We ran vdW-DF3-opt1 on the (100) surface plane of MgZn₂Se₃ (I4̄m2, no. 119) (film thickness 6.1 Å) and found that its ionization energy is 5.9 eV.